ilmenite CdTiO3 (space group R-3), -1% biaxial strain in the (0001) plane
functional: DFT (PBEsol)
out-of-plane strain normal to (0001): 1.029 %

Ti₂Pt₃Se₁₀ (space group P-3m1, no. 164), ε_biax = +2.4% in the (0001) plane
functional: PBE+D3(BJ)
out-of-plane strain normal to (0001): -2.505 %

MnTe (space group P63/mmc), +2.4% biaxial strain in the (0001) plane
functional: DFT-LDA
out-of-plane strain normal to (0001): -1.334 %

TiNbC (space group P3m1, no. 156), ε_biax = -1% in the (0001) plane
functional: DFT (PBE)
out-of-plane strain normal to (0001): 0.499 %

kalsilite (KAlSiO₄) (space group P6₃, no. 173), ε_biax = -2% in the (0001) plane
functional: DFT (PBEsol)
out-of-plane strain normal to (0001): 0.663 %

BiRuFe₂O₆ (space group R3, no. 146), ε_biax = +1% in the (0001) plane
functional: DFT (PBEsol)
remark: doubtful
out-of-plane strain normal to (0001): -1.496 %

TaMoTe₄ (space group P-6m2, no. 187), ε_biax = +2.4% in the (0001) plane
functional: rev-vdW-DF2
out-of-plane strain normal to (0001): -1.515 %

WMo₂ReS₈ (space group P3m1, no. 156), ε_biax = +0.75% in the (0001) plane
functional: PBE+D3(BJ)
out-of-plane strain normal to (0001): -0.338 %

zinc tin trioxide (space group R32, no. 155), ε_biax = +1.2% in the (0001) plane
functional: DFT (PBE)
out-of-plane strain normal to (0001): -0.962 %

Mn₅Si₃ (space group P6₃/mcm, no. 193), ε_biax = +3% in the (0001) plane
functional: DFT (PBEsol)
out-of-plane strain normal to (0001): -1.676 %

rhombohedral moly disulfide, ε_biax = +1.5% in the (0001) plane
functional: PBE+D3(BJ)
out-of-plane strain normal to (0001): -0.789 %

VHfTaC₃ (space group P3m1, no. 156), ε_biax = +1% in the (0001) plane
functional: DFT (PBE)
out-of-plane strain normal to (0001): -0.609 %